DFT results

formula  symmetry  case  method  remark  result
Pd8Zn2Sb  C2/m, no. 12  (110) face, 3.9 Å thick layer  optPBE-vdW  -  calculated band gap 0.00 eV
Ti3Ta2NbRu6  P4mm, no. 99  neutral V_Ti defect (site 1 of 3), 24 atoms per supercell  r2SCAN  -  mean outward shift of the defect site's first shell of neighbours 0.008 Å; largest shift of a host atom 0.080 Å
Nb2Si3C5  P3m1, no. 156  -  PBEsol  -  density of states within about 0.4 eV of the Fermi level 0.346 states/eV per atom
V7Si  I4/mmm, no. 139  (100) face, 8.4 Å thick layer  HSE06  doubtful: it includes the strain energy of another functional's geometry  surface energy 2.68 J/m2
TaTe3  P21/m  neutral Ta vacancy (site 1 of 2), 32-atom cell  HSE06+D3(BJ)  -  calculated gap between filled and empty levels 0.000 eV
Nb12Al3Sn  Pmmm, no. 47  neutral V_Nb defect (site 5 of 5), 32 atoms per supercell  LDA  -  density of states within about 0.4 eV of the Fermi level 1.110 states/eV per atom
NbCuAl  I4mm, no. 107  -  r2SCAN+SOC  -  formation energy -0.26 eV/atom
Y3Ru2Au  P4/mmm, no. 123  (110) face, 9.6 Å thick layer  LDA  -  density of states within about 0.2 eV of the Fermi level 0.808 states/eV per atom
Y6RuRh5  Cmmm, no. 65  neutral Y_Rh defect (site 1 of 3), supercell size: 36 atoms, reference: pure elements  PBEsol  -  formation energy 2.79 eV
ordered In0.5Al0.5Te  R3m, no. 160  (11-20) face, 4.1 Å thick layer  BEEF-vdW  -  ionization potential 5.52 eV
Sn2SiTe3S  Cm, no. 8  -  PET-OMat-S (machine-learned potential)  -  formation energy -0.22 eV/atom
CoCuIn3  P3m1  Sn substituting for In (next to 3 Co and 3 Cu), 1 in 18  HSE06  -  density of states within about 0.4 eV of the Fermi level 0.299 states/eV per atom
Hf4NbC2N3  Cm, no. 8  -  HSE06  -  density of states within about 0.4 eV of the Fermi level 0.224 states/eV per atom
ScZr2PdCu2Al3  Amm2, no. 38  Au_Pd defect, site fraction 1/4  r2SCAN  -  substitution energy 0.49 eV
Hf3Ge2  P4/mbm  (101) surface, 9.7 Å film  r2SCAN+SOC  -  work function 3.76 eV
K3RbCd2Cl4Br4  Amm2  -  MS1  -  electron effective mass 0.50 m_e